{"formula": "lithium radium bismuth selenide (LiRaBiSe3)", "sg": "P21/m", "xc": "r2SCAN+rVV10", "energy of formation [eV per atom]": -1.3}
{"formula": "samarium copper antimonide (Sm3Cu3Sb4)", "sg": "I-43d", "xc": "r2SCAN", "energy of formation [eV per atom]": -0.9}
{"formula": "AuBi2 intermetallic", "sg": "P-3m1", "xc": "r2SCAN+rVV10", "energy of formation [eV per atom]": 0.0}
{"formula": "GaTeSe2", "sg": "P1", "xc": "r2SCAN+rVV10", "energy of formation [eV per atom]": -0.3}
{"formula": "Mg2Ga9Al", "sg": "P4/mmm", "xc": "r2SCAN", "energy of formation [eV per atom]": 0.0}
{"formula": "potassium molybdenum sulfide (K2Mo9S11)", "sg": "R-3c", "xc": "r2SCAN", "energy of formation [eV per atom]": -0.9}
{"formula": "yttrium tin fluoride (Y2SnF8)", "sg": "C2/m", "xc": "r2SCAN", "energy of formation [eV per atom]": -3.9}
{"formula": "Hg3CrO2F6", "sg": "R-3m", "xc": "r2SCAN+U+rVV10", "energy of formation [eV per atom]": -1.8}